formula & space group & method & result \\
\hline
Sr3In2(SeO3)6 & R-3c & r2SCAN & m*_DOS (electrons) 2.2 m₀; effective conduction band density of states (300 K) 8.4e+19 cm⁻³; energy distance from the lowest conduction band to the next 0.00 eV; effective mass (holes) 36 m₀; DOS effective mass m*_DOS (holes) 21 m₀; effective density of states for holes at T = 300 K 2.4e+21 cm⁻³ \\
TlHCO2 & Pnna & r2SCAN & m*_DOS (electrons) 0.67 m₀; effective conduction band density of states (300 K) 1.4e+19 cm⁻³; energy distance from the lowest conduction band to the next 0.17 eV; effective mass (holes) 1.2 m₀; DOS effective mass m*_DOS (holes) 2.5 m₀; effective density of states for holes at T = 300 K 1e+20 cm⁻³ \\
monoclinic C8H4N2 & P21/c & r2SCAN+rVV10 & m*_DOS (electrons) 3.1 m₀; effective conduction band density of states (300 K) 1.4e+20 cm⁻³; energy distance from the lowest conduction band to the next 0.01 eV; effective mass (holes) 2.3 m₀; DOS effective mass m*_DOS (holes) 2.3 m₀; effective density of states for holes at T = 300 K 8.5e+19 cm⁻³ \\
monoclinic Na3BiHg2O6 & C2/m & r2SCAN & m*_DOS (electrons) 0.30 m₀; effective conduction band density of states (300 K) 4.1e+18 cm⁻³; energy distance from the lowest conduction band to the next 2.82 eV; effective mass (holes) 3.1 m₀; DOS effective mass m*_DOS (holes) 6.8 m₀; effective density of states for holes at T = 300 K 4.4e+20 cm⁻³ \\
monoclinic TlH2PO3Se & Cm & r2SCAN & m*_DOS (electrons) 1.1 m₀; effective conduction band density of states (300 K) 2.8e+19 cm⁻³; energy distance from the lowest conduction band to the next 1.26 eV; effective mass (holes) 1.2 m₀; DOS effective mass m*_DOS (holes) 3.7 m₀; effective density of states for holes at T = 300 K 1.8e+20 cm⁻³ \\
monoclinic Fe2IrBr8 & Cm & r2SCAN+U+rVV10 & m*_DOS (electrons) 14 m₀; effective conduction band density of states (300 K) 1.3e+21 cm⁻³; ΔE to next CB (same spin) 0.14 eV; effective mass (holes) 4.5 m₀; DOS effective mass m*_DOS (holes) 4.3 m₀; effective density of states for holes at T = 300 K 2.2e+20 cm⁻³ \\
monoclinic Cs2ThBr4Cl2 & C2/m & r2SCAN+rVV10 & m*_DOS (electrons) 19 m₀; effective conduction band density of states (300 K) 2e+21 cm⁻³; energy distance from the lowest conduction band to the next 0.09 eV; effective mass (holes) 3.0 m₀; DOS effective mass m*_DOS (holes) 5.1 m₀; effective density of states for holes at T = 300 K 2.9e+20 cm⁻³ \\
tetragonal Rb2KOBr & P4/mmm & r2SCAN+rVV10 & m*_DOS (electrons) 0.37 m₀; effective conduction band density of states (300 K) 5.7e+18 cm⁻³; energy distance from the lowest conduction band to the next 1.37 eV; effective mass (holes) 1.4 m₀; DOS effective mass m*_DOS (holes) 4.1 m₀; effective density of states for holes at T = 300 K 2.1e+20 cm⁻³ \\